Computed values

Si in Fd-3m, under a constant hydrostatic tension of 2 GPa, in shear on (111) along [11-2], other stresses relaxed, stress and strain counted from the hydrostatic state by DFT-PBEsol → true shear stress (at 21% shear strain) 6.59 GPa, true shear stress (at 24.5% shear strain) 6.86 GPa, true shear stress (at 28% shear strain) 7.03 GPa, true shear stress (at 31.5% shear strain) 6.93 GPa, true shear stress (at 35% shear strain) 6.79 GPa